First-principles data

[rVV10] hafnium molybdenum sulfide (HfMoS₄) (R3m): c33 = 50.39 GPa, c44 = 10.13 GPa, Poisson's ratio (Hill) = 0.283
[PET-OMat-S (machine-learned potential)] L12 Mn₃Ge, +2% biaxial strain parallel to (001): cell volume per atom = 12.3 Å^3/atom
[MACE-MPA-0 (machine-learned potential)] lithium magnesium bismuth oxide (Li₃Mg₂BiO₆) (C2/m) (remark: without LO-TO splitting): highest Γ-point phonon frequency = 566 1/cm
[HSE] tantalum cobalt silicide (Ta₈Co₃Si) (P422): cell volume per atom = 15.5 Å^3/atom
[DFT-LDA] ZrNb₂Al₂ intermetallic (P4/mbm) (remark: doubtful: it includes the strain energy of another functional's geometry): formation energy = -0.29 eV atom⁻¹
[PET-MAD-S 1.6+D3(BJ) (machine-learned potential)] lead cadmium selenide (PbCd₄Se₅) (Imm2): formation energy = -0.66 eV atom⁻¹
[HSE] indium chromium oxide (InCrO₂) (R-3m): frequency of the lowest Γ-point optical mode (negative values denote imaginary frequencies) = 68.62 1/cm
[HSE] RhPd intermetallic (P-3m1): calculated bandgap energy = 0.00 eV
[GGA-PBEsol] cesium magnesium iodide (Cs₂MgI₄) (I4/mmm): electron effective mass = 0.43 m₀
[GGA-PBEsol] cesium sodium iridium chloride (Cs₂NaIrCl₆) (Fm-3m), uniaxially strained by -0.8% along [110]: E_strain = 0.170 meV per atom, uniaxial stress σ (positive in tension) = -0.257 GPa
[HSEsol] Ti2Cd (C2/m) (remark: doubtful: the average over energy may be far from the value at the Fermi level itself, and can even change the other way): density of electronic states g(E) within roughly 0.4 eV on either side of the Fermi level = 0.377 states/eV per atom
[HSE] rubidium cadmium phosphide (Rb₄CdP₂) (R-3m): cell volume per atom = 41.0 Å^3/atom
[rev-vdW-DF2] MgLaGa₂ intermetallic (P4/mmm) (remark: doubtful): mean carrier speed at the Fermi energy = 5.413 10⁵ m/s
[WC] barium strontium hafnium oxide (Ba₂SrHf₂O₇) (I4/mmm): electron effective mass = 0.48 m₀
[GGA-PBEsol] tantalum molybdenum nitride (Ta₅MoN₆) (P-62m): electron-phonon resistivity at 300 K = 25.7 μΩ·cm
[r²SCAN+SOC] hafnium titanium niobium nitride (Hf₂TiNbN₄) (P2/m): cell volume per atom = 10.9 Å^3/atom
[optB88-vdW] Zn₂SiO₄ (zinc orthosilicate) (Cmmm): electron effective mass = 0.24 m₀
[GGA-PBEsol] HfZr3Au8 (Immm): cell volume per atom = 18.2 Å^3/atom
[HISS] L12 NbRh₃: calculated bandgap energy = 0.00 eV
[LDA (VWN)] CaMgAsH (P4/nmm): electron effective mass = 0.37 m₀
[r²SCAN] AgGaSe₂O₈ (C2/m): theoretical density = 4.820 g/cm³, average nearest-neighbor distance ⟨dNN⟩ = 1.732 angstrom, lattice parameter a = 8.142 angstrom, cell length b = 5.402 angstrom, conventional-cell β = 92.48 °, average distance from the Ga site to its 6 nearest neighbors = 1.970 angstrom
[HSE06+BSE] NaLi₃Cl₃Br (Pm-3m): lowest direct exciton binding energy = 0.748 eV, lowest dipole-allowed exciton energy = 6.197 eV, refractive index n at 589 nm with electron-hole interaction = 1.881
[GGA-PBEsol] ErCoZn intermetallic (Imma): lattice parameter a = 5.207 angstrom, cell length b = 5.212 angstrom, c-axis lattice parameter = 6.954 angstrom, theoretical density = 10.26 g/cm³, average nearest-neighbor distance ⟨dNN⟩ = 2.634 angstrom
[GGA-PBEsol] Yb4Ag3PtSb4 (P-43m): cell volume per atom = 24.4 Å^3/atom
[GGA-PBEsol] Cs3RbAu2Sb2 (Pm): electron effective mass = 0.50 m₀
[PET-MAD-S 1.6 (machine-learned potential)] ZnHgSe2 (Cm): formation energy = -0.55 eV atom⁻¹
[r²SCAN] Ca₂SiTe₄ (I-42m) (remark: without LO-TO splitting): highest Γ-point phonon frequency = 364 1/cm
[r²SCAN] Mn₂Co₃Tl intermetallic (Cmmm): frequency of the lowest Γ-point optical mode (negative values denote imaginary frequencies) = 63.92 1/cm
[r²SCAN] TiZrIn intermetallic (I4mm): formation energy = -0.24 eV atom⁻¹
[PET-OMAD-S+D3(BJ) (machine-learned potential)] Ga₂Al₄P₃As₃ (Pmm2) (remark: without LO-TO splitting): highest Γ-point phonon frequency = 459 1/cm
[GGA-PBEsol] TaNiCo3Cu (R3m): magnetization M = 0.48 μB per atom
[DFT-LDA] CsKZnSiTe₄ (I222): formation energy = -0.61 eV atom⁻¹